Computed values

We ran r2SCAN+D3(BJ) on Sc3Cu3SeS5 (#157) and found that its conduction-band effective mass is 0.85 m₀.

When Föppl-structure dilithium peroxide (-0.75% [1-100] uniaxial strain) is calculated with DFT-HSE06, the strong optical absorption onset E_onset at 10 μm⁻¹ is 7.011 eV, the reflectance R at λ = 589 nm is 5.569 %, the refractive index at 589 nm is 1.618, the extinction coefficient at 589 nm is 0.000, the refractive index at 193 nm is 1.783 and the extinction coefficient at 193 nm is 0.103.

When MoCo7 (#187) is calculated with DFT-PBEsol, the bulk modulus is 260 GPa.

We ran DFT-PBEsol on BaBi2HfO6 (#146) and found that its static relative permittivity is 36.2.